cubic chromium monocarbide (CrC) (Fm-3m), -1% biaxial strain in the (001) plane by DFT-PBEsol (remark: without LO-TO splitting) -> maximum zone-center phonon frequency (no LO-TO splitting) 519 1/cm